Computed values

- a Ga vacancy near the interface of Al2O3 on GaN(0001), 6.1 Å into the GaN from interface 1, the Ga face, (0001), of GaN against Al2O3, at a site bonded to 4 N: HSE06 (remark: one site in one model; this method missed its lab check) isotropic 14N hyperfine splitting constant of the atom bearing the most spin density, in the -1 charge state 18.9 MHz
- near-interface O vacancy with 2 N substituted for 2 O beside it, for amorphous HfO2 on amorphous In3GaZn2O8, distance from interface 1 into the amorphous In3GaZn2O8: 0.5 Å: HSE06 (remark: one site in one model; the defect moves or rebonds away from this site; this method missed its lab check) isotropic 14N hyperfine splitting constant of the atom bearing the most spin density, in the +3 charge state 26.7 MHz
- near-interface O vacancy with 2 N substituted for 2 O beside it, for amorphous Al2O3 on amorphous InGaZn4O7, distance from interface 1 into the amorphous Al2O3: 0.1 Å: HSE06 (remark: one site in one model; the defect moves or rebonds away from this site; this method missed its lab check) isotropic 14N hyperfine splitting constant of the atom bearing the most spin density, in the +3 charge state 35.9 MHz
- V_O + 2 N (replacing 2 O beside the vacancy) near the a-InGaZnO4/a-SiO2 interface (model no. 2), distance from interface 1 into the amorphous InGaZnO4: 6.6 Å: HSE06 (remark: one site in one model; this method missed its lab check) isotropic 14N hyperfine splitting constant of the atom bearing the most spin density, in the +1 charge state 29.8 MHz